Simulation summary

TlFrBr$_2$ [R$\bar{3}$m]; B3PW91; calculated band gap: 4.45 eV
ordered Si$_{0.5}$Ge$_{0.25}$Sn$_{0.25}$ [Fmm2], at 1 GPa; LDA; calculated band gap: 0.00 eV
Zn$_2$MgTe$_3$ [P3m1]; HSE06; calculated band gap: 2.24 eV
AuAgTa$_{10}$ [C2/m]; rev-vdW-DF2; calculated band gap: 0.00 eV
chalcopyrite magnesium germanium phosphide, at 1.5 GPa; Hartree-Fock+SOC; calculated band gap: 7.49 eV; vs measured: MgGeP2 (sphalerite, F-43m) at ambient pressure: band gap 2.0 eV
MgHN [Ama2]; RS-DDH; calculated band gap: 4.85 eV
GaAuBa$_4$ [P4/mmm]; HSE06; calculated band gap: 0.00 eV
chalcopyrite copper gallium sulfide, biaxially strained by +1.5% in the (001) plane; HSE06 (remark: doubtful: two programs disagree under PBEsol); calculated band gap: 2.10 eV; vs measured: unstrained CuGaS2 (chalcopyrite, I-42d): band gap 2.5 eV (298 K, direct)
AgPdSc [Cmcm], +3% shear deformation between [010] and [100]; HSE12s; calculated band gap: 0.00 eV
InLiHf$_2$ [P4/mmm]; WC; calculated band gap: 0.00 eV
SnC2N2Se2 [P-1], on the lattice of SnC2N2S2; HISS; calculated band gap: 3.02 eV
zinc-blende gallium phosphide; DSH+SOC; calculated band gap: 2.33 eV; vs measured: band gap 2.24 eV (p-type)